Calculated properties

With r2SCAN, we obtain for the oxygen–silicon complex (OAs–SiAs) in ZB gallium arsenide (charge 0, Cs symmetry, local vibrational mode: the 4th highest of 6) a harmonic vibrational frequency of 388 cm^-1 and a harmonic vibrational frequency with ¹⁸O substituted for ¹⁶O at the defect O atom of 368 cm^-1.

Calculations on O_i near the Al₂SiO₅/GaN(0001) interface (0.4 Å into the amorphous Al2SiO5 from interface 2, the N face, (000-1), of GaN against Al2SiO5, bonded to 1 H + 1 N at charge 0, bonded to 2 Al at charge -2) with HSE06 (remark: one site in one model; shallow levels aren't counted; includes a wider rearrangement of the stack; the defect moves or rebonds away from this site) yield a charge state with minimum formation energy at the GaN VBM of 0.00 e and a stable charge state at the CBM of GaN of -2 e.

Calculations on N abstraction from N₂O* forming NO* and N* on Rh(111) functionalized with 1.9 acac per nm² (1.57 nm² cell, acac: acetylacetonate) with rev-vdW-DF2 (remark: this method missed its lab check on clean surfaces' barriers; the clean surface's cell may differ in width) yield a transition-state destabilization relative to the clean surface, both energies referenced to the gas (positive = less stable) of 0.02 eV.

With HSE06-D3(BJ)//r2SCAN+rVV10, we obtain for the reaction H2O(g) → OH* + H* (dissociative adsorption; OH goes to the In atom and H to the Sb atom) at two bonded surface atoms (bare In and bare Sb) on clean InSb(110) (1.80 nm² cell) (remark: r2SCAN+rVV10 missed its lab check on barriers) an activation energy with respect to the adsorbed reactant of 1.77 eV, a ΔETS with reactants at infinite separation as reference of 1.07 eV and a ΔE‡_rev of 0.56 eV.

Calculations on an O atom (of a hydroxyl; neighbours Ga at 1.90 Å (which has 4 O), Zn at 2.20 Å (4 O), In at 2.34 Å (6 O); H at 0.979 Å; 0.98 Å from the defect) at two interstitial H from a split H2 (charge 0; as one H on metal and a hydroxyl; the metals nearest to either H are Zn at 1.6 Å, Zn at 1.9 Å, Ga at 2.3 Å, Zn at 2.5 Å and In at 2.7 Å) in amorphous multicomponent oxide with In, Ga and Zn cations in a mole ratio of 3:1:2 with LAK ΔSCF on r2SCAN geometries (remark: a learned potential made the glass; includes a lasting rearrangement of the glass) yield an O 1s core-level binding energy shift relative to the O average in the defect-free film of 2.59 eV.

Calculations on the reaction C2H5* → H* + C2H4(g) (β-hydride elimination; the group's β H atom goes to the In atom that bore the alkyl) at two neighbouring top atoms (In-C2H5 and In-H) on InN(0001) with H background coverage around the reaction site (θ(H) = 3/4, in-plane cell area 1.30 nm²) with r2SCAN+rVV10 (remark: not checked against measurements) yield an activation barrier of 1.11 eV, a reverse barrier relative to an intermediate state of 1.05 eV and an overall kinetic barrier for reaction and desorption (largest cumulative climb between any state and a later one) of 1.57 eV.

With HSE06 ΔSCF on r2SCAN+rVV10 geometries, we obtain for a C atom (bonded to 2 H and 2 C; one of 2 alike) of intact adsorbed butanal on amorphous Si₂N₂O surface bearing 1.7 NH₂, 3.4 OH and 3.4 NH nm⁻² (surface coverage 0.85 nm⁻²) (remark: its lab check passed, but had no case like this; one small patch, and a learned potential made the glass; the surface is metastable, as it has a lower form) a binding energy Eb of the carbon 1s level with respect to the vacuum level of the surface without adsorbates (calibrated to one measured line) of 290.11 eV.

With LDA, we obtain for antipolar orthorhombic Hf₀.₅Zr₀.₅O₂ (space group Pbca) in which yttrium substitutes for 3.12% of the cations and fluorine for 1.56% of the anions (zero pressure, one Zr₁₆Hf₁₅YO₆₃F SQS) (remark: not checked against measurements) a pseudocubic short-axis length of 4.978 Å, an intermediate pseudocubic lattice constant of 5.029 Å and a longest edge of the pseudocubic cell of 5.201 Å.

With HISS, we obtain for a Si vacancy near the HfO₂/Si(001) interface (4-fold Si-coordinated site in Si, 1.7 Å away from interface 1, where the upper Si(001) face meets HfO₂) (remark: one site in one model; the defect moves or rebonds away from this site; includes a wider rearrangement of the stack; not converged with the cell's size; the same calculation in HSE06 missed its lab check) a (+1/0) charge transition level above the Si VBM of 0.33 eV.

With ωB97M-V with measured sublimation enthalpies, we obtain for the reaction NiCl2(g) + HCHO(g) → Ni(s) + CO(g) + 2 HCl(g) (remark: this method missed its lab check) a reaction enthalpy ΔH at T = 298 K of -1.22 eV.

With r2SCAN, we obtain for oxygen vacancy (V_O) in amorphous indium lanthanum oxide with In:La = 5:1 (remark: a learned potential made the glass; not checked against measurements) a site-to-site spread (SD) of the lowest single-jump vacancy barrier, q = +2 of 0.18 eV.

With LAK ΔSCF on r2SCAN geometries, we obtain for gallium zinc oxide (amorphous, 1 Ga per 5 Zn) (free of defects) (remark: such values missed their lab check; a learned potential made the glass) a ΔΔE_B(O 1s − Ga 2p), site mean, relative to crystalline β-Ga₂O₃, averaged over 7 quenched samples of -0.17 eV, a lowest of 7 quenched samples, change in the mean EB(O 1s) − EB(Ga 2p) relative to crystalline β-Ga₂O₃ of -0.31 eV, a ΔΔE_B(O 1s − Ga 2p), atom-averaged, relative to crystalline β-Ga₂O₃, highest of 7 quenched samples of -0.02 eV, a run-to-run scatter (1σ, 7 melt-quench runs) of the change in average ΔEB(O 1s − Ga 2p) of 0.09 eV, a change in the average core-level binding-energy difference O 1s minus Zn 2p from crystalline ZnO, average of 7 quenched samples of -0.29 eV and a change in the mean O 1s − Zn 2p binding-energy difference relative to crystalline ZnO, lowest of 7 quenched samples of -0.40 eV.